{"compound": "Sr₂TeSe₂", "space_group": "#139", "system": "at 4 GPa", "method": "PBEsol", "volume [A^3/atom]": 27.1}
{"compound": "AlAsO4", "space_group": "C2221", "system": "on the lattice of GaAsO4", "method": "SevenNet-l3i5+D3(BJ) (machine-learned potential)", "bulk modulus K [GPa]": 17, "experiment": "unstrained AlAsO4 (trigonal, P3121): bulk modulus = 36 GPa"}
{"compound": "Cd₂Hg₄S₃Se₃", "space_group": "#156", "system": "under biaxial strain of +3.6% in the (0001) plane", "method": "Stillinger-Weber (force field)", "volume [A^3/atom]": 27.6}
{"compound": "Mo₂S₃", "space_group": "#11", "system": "under biaxial strain of +2.25% in the (001) plane, other dimensions fixed", "method": "PBEsol", "E(ε) − E(0) [meV/atom]": 12.11, "average in-plane stress (tensile positive) [GPa]": 5.439}
{"compound": "ScNbMnFe", "space_group": "#216", "method": "PBEsol", "lowest ω_opt(Γ) (< 0 if imaginary) [cm-1]": 204.9}
{"compound": "CH4N2Se", "space_group": "P-421m", "method": "rMGGAC", "remark": "doubtful", "electron band mass [m0]": 2.11}
{"compound": "In₅GaN₅As", "space_group": "#8", "system": "under biaxial strain of -2% in the (001) plane", "method": "r2SCAN", "a [angstrom]": 13.20, "lattice parameter b [angstrom]": 3.506, "c-axis lattice parameter [angstrom]": 8.708, "density [g/cm^3]": 6.732, "nearest-neighbor distance averaged over all atoms [angstrom]": 2.141, "shortest Ga–neighbor distance in the first coordination shell [angstrom]": 2.006}
{"compound": "MgCdSi2As4", "space_group": "I-4", "method": "PBEsol+D3", "calculated energy band gap [eV]": 1.28}
{"compound": "MnPd2Pt9", "space_group": "P4/mmm", "method": "PBEsol+DMFT", "maximum dynamically screened moment of a d shell in the paramagnetic state [μ_B]": 4.036, "largest instantaneous d-shell moment m_inst [μ_B]": 4.132}
{"compound": "ordered ScSbSe₁.₅Te₁.₅", "space_group": "#6", "method": "SG4", "remark": "doubtful: the cells may differ in a second way, such as a distortion that only some of them made, so their differences needn't come from the stated change", "volume [A^3/atom]": 27.0}
{"compound": "TaW₂Cu", "space_group": "#225", "method": "PBEsol", "remark": "without LO-TO splitting", "highest phonon wavenumber at q = 0 (without LO–TO splitting) [cm-1]": 193}
{"compound": "SnSi₄Ge₄C", "space_group": "#8", "method": "GFN1-xTB (tight binding)", "volume [A^3/atom]": 20.7}
{"compound": "Ti₃Nb₃Pd₂", "space_group": "#155", "method": "PET-OMat-S (machine-learned potential)", "formation energy [eV per atom]": -0.28}
{"compound": "alpha-nitrogen (N)", "system": "at 1.5 GPa", "method": "LDA", "volume [A^3/atom]": 14.0}
{"compound": "Y₂Cu₂In", "space_group": "#127", "system": "uniaxial ε_[110] = +2.4%, ε⊥ = 0", "method": "r2SCAN", "average DOS within approximately ±0.2 eV of the Fermi level [states/eV per atom]": 0.748, "E(ε) − E(0) [meV/atom]": 4.291, "stress along the uniaxial loading direction (positive for tension) [GPa]": 2.664}
{"compound": "MgYIr₄", "space_group": "#216", "method": "LDA", "bulk modulus K [GPa]": 238}
{"compound": "Sr₂HFBr₂", "space_group": "#115", "method": "r2SCANh", "calculated minimum direct band gap [eV]": 5.335}
{"compound": "In₂GaTe₂S", "space_group": "#99", "system": "at 1 GPa", "method": "r2SCAN+D3(BJ)", "a [angstrom]": 3.663, "c-axis lattice parameter [angstrom]": 12.33, "density [g/cm^3]": 5.886, "nearest-neighbor distance averaged over all atoms [angstrom]": 2.824, "shortest Te–neighbor distance in the first coordination shell [angstrom]": 2.814, "distance from Te to its farthest first-shell neighbor [angstrom]": 3.051}
{"compound": "In₄Al₂PSb₅", "space_group": "#156", "method": "r2SCAN", "density [g/cm^3]": 5.048, "nearest-neighbor distance averaged over all atoms [angstrom]": 2.703, "a [angstrom]": 4.450, "c-axis lattice parameter [angstrom]": 22.11, "mean bond length between the In site and its 4 nearest neighbours [angstrom]": 2.778}
{"compound": "Ti₂WRu₄Co", "space_group": "#12", "method": "PET-OMat-S (machine-learned potential)", "bulk modulus K [GPa]": 226}
{"compound": "C14H8O2", "space_group": "P21/c", "method": "r2SCAN+D3(BJ)", "remark": "doubtful: two programs disagree under rVV10", "a [angstrom]": 11.61, "lattice parameter b [angstrom]": 5.651, "c-axis lattice parameter [angstrom]": 7.580, "β angle of the conventional unit cell [°]": 109.0}
{"compound": "NbVSe₄", "space_group": "#6", "method": "r2SCAN", "largest on-site spin moment [μ_B]": 1.414}
{"compound": "C₅H₅ClISb", "space_group": "#11", "method": "HLE16", "hole eff. mass (directional harmonic avg.) [m0]": 1.428}
{"compound": "CaPb₂Hf₃O₉", "space_group": "#65", "system": "at 1.5 GPa", "method": "PBEsol", "remark": "doubtful", "hole eff. mass (directional harmonic avg.) [m0]": 1.635}